Calculated properties

According to HSE06, HfMn4As2 (space group P42/mnm, #136) has a calculated VBM–CBM gap of 0.00 eV. At the HSE06 level, a (100)-oriented Na2CdTiO4 surface (space group I-4, #82) (10.2-Å-thick slab) shows a calculated VBM–CBM gap of 3.79 eV. At the HSEsol level, a (010)-oriented Sc2Te3 surface (space group C2/m, #12) (12.2-Å-thick slab) shows a calculated VBM–CBM gap of 1.26 eV. At the HISS level, the (001) surface of NaLiZnSe2 (space group C2/m) (7.9 Å film) shows a calculated VBM–CBM gap of 3.13 eV. At the HSE06 level, Ti2V2Mn (space group Fmmm, #69) shows a calculated VBM–CBM gap of 0.00 eV. According to HSE06, the (0001) surface of Mg3YZn3 (space group P63/m) (6.8 Å film) has a calculated VBM–CBM gap of 0.00 eV. According to HSE06, Cd3Hg2SeTe4 (space group R3m, #160) has a calculated VBM–CBM gap of 0.60 eV. At the PBEsol level, TaSn2 (space group Fddd, #70) shows a calculated VBM–CBM gap of 0.00 eV. At the DD-r²SCANH level, Mg2SbPO6 (space group Cmcm) shows a calculated VBM–CBM gap of 5.91 eV. At the LDA level, a (001)-oriented Ca8Mg2Rh surface (space group C2/m, #12) (6.7-Å-thick slab) shows a calculated VBM–CBM gap of 0.00 eV. According to r²SCAN, a (001)-oriented Ba2TaO4 surface (space group I4/mmm, #139) (13.3-Å-thick slab) has a calculated VBM–CBM gap of 0.00 eV. At the LDA level, a film with its surfaces parallel to the (100) planes of IrNi3B2 (film thickness ~11 Å, {111}-oriented with respect to the parent cubic axes) shows a calculated VBM–CBM gap of 0.00 eV.